Formula	Symmetry	Case	experiment	Theory	Remark	Result
HfGeO4	I-4m2	on the lattice of HfTiO4	-	PBE	doubtful	hole mass (harmonic mean over directions) 3.711 m_e
ZrSiC2	P6_3mc, #186	-2% biaxial strain in the (0001) plane	-	GLLB-SC	-	hole mass (harmonic mean over directions) 0.734 m_e
CdMg4O5	I-4m2	-	-	r²SCAN+rVV10	doubtful	hole mass (harmonic mean over directions) 1.611 m_e
CdZnSn4O10	Amm2	-	-	revTPSS	doubtful	hole mass (harmonic mean over directions) 1.218 m_e
Mg4ZrSnO8	P2/m, #10	+4.5% biaxial strain in the (001) plane, other dimensions held	-	PBEsol	doubtful	hole mass (harmonic mean over directions) 2.276 m_e
Rb2CaH4	I4/mmm, #139	-2% biaxial strain in the (110) plane	-	WC	-	hole mass (harmonic mean over directions) 1.276 m_e; energy relative to the unstrained cell 2.252 meV/atom; mean in-plane stress, positive in tension -0.912 GPa
TiSi2O6	C2, #5	-	-	rev-vdW-DF2	doubtful	hole mass (harmonic mean over directions) 2.943 m_e
Ba2Bi2O2Se3	C2/m, #12	-1.5% uniaxial strain along [010]	-	PBE	-	hole mass (harmonic mean over directions) 0.519 m_e
ordered Hf0.75Zr0.25O2	P-4m2, #115	-0.8% biaxial strain in the (100) plane	-	AM05	doubtful	hole mass (harmonic mean over directions) 1.138 m_e
BaSrZr2O6	Fm-3m, #225	-	-	r2SCAN	doubtful	hole mass (harmonic mean over directions) 1.259 m_e
SnSiO4	Cmmm	-	-	RPBE+U	-	hole mass (harmonic mean over directions) 1.465 m_e
NaTaO3 (sodium metatantalate)	R-3, #148	-	-	GLLB-SC	doubtful	hole mass (harmonic mean over directions) 2.736 m_e
HfTi2GeO8	Imm2	on the lattice of HfSn2GeO8	-	PBE+U	-	hole mass (harmonic mean over directions) 2.028 m_e
GaAl4Sb5	R3m	+0.75% biaxial strain in the (0001) plane	-	PBE	-	hole mass (harmonic mean over directions) 0.110 m_e; energy relative to the unstrained cell 1.113 meV/atom; mean in-plane stress, positive in tension 0.797 GPa
WMoS2Se2	Pm	-1.5% biaxial strain in the (001) plane	-	GFN1-xTB (tight binding)	-	hole mass (harmonic mean over directions) 1.095 m_e; energy relative to the unstrained cell 5.068 meV/atom; mean in-plane stress, positive in tension -3.036 GPa
MgZnSiGeO6	R3, #146	-1.5% biaxial strain in the (0001) plane	-	r2SCAN	doubtful	hole mass (harmonic mean over directions) 3.362 m_e
MgZnTe2	P3m1	-	-	PBE	-	hole mass (harmonic mean over directions) 0.288 m_e
fluorite-type mercury difluoride	-	at 2.5 GPa	-	LDA	-	hole mass (harmonic mean over directions) 2.184 m_e
orthorhombic zinc germanium dinitride	-	-	-	PBE	-	hole mass (harmonic mean over directions) 0.442 m_e
10H-zinc(II) sulfide	-	-2% uniaxial strain along [1-100]	unstrained ZnS (phase not stated): hole mass = 0.58 m_e (300 K, zincblende and wurtzite not distinguished)	PBEsol	-	hole mass (harmonic mean over directions) 0.398 m_e; energy relative to the unstrained cell 2.490 meV/atom; uniaxial stress, positive in tension -1.878 GPa
Cs2PdBr4 (cesium tetrabromopalladate)	P4/mmm, #123	-	-	PBEsol	doubtful	hole mass (harmonic mean over directions) 3.233 m_e
Na3AlP2	C2/c, #15	-	-	GLLB-SC	doubtful	hole mass (harmonic mean over directions) 1.034 m_e
Ba3Sn2As4	P2_1/c, #14	+3.6% uniaxial strain along [001], other dimensions held	-	LDA	-	hole mass (harmonic mean over directions) 1.060 m_e; uniaxial stress, positive in tension 2.429 GPa
Ba2CaTi3O9	P-3m1, #164	-	-	LDA+U	doubtful	hole mass (harmonic mean over directions) 1.131 m_e